Simulation summary

## Au5In (R32, #155), substitutional Al on the In site (Al_In), 1 in 4
DFT (PBEsol) results
remark: doubtful
density of states within about 0.4 eV of the Fermi level: 0.338 states/eV per atom

## PdPt2NiGe2 (P3m1, #156), substitutional Au on the Pt site (Au_Pt) (next to 4 Ge, 3 Pd and 3 Pt), 1 in 12
TM results
density of states within about 0.4 eV of the Fermi level: 0.347 states/eV per atom